Computed values

Crystal & Symmetry & Functional & Crystallographic density Dx [g/cm³] & ΔE vs. competing phases [meV atom⁻¹] & E_coh [eV per atom] & DOS at the Fermi level [per eV per atom] \\
\hline
YbAuBi & P6_3mc & r²SCAN+rVV10 & 12.66 & 56 & 3.61 & 0.25 \\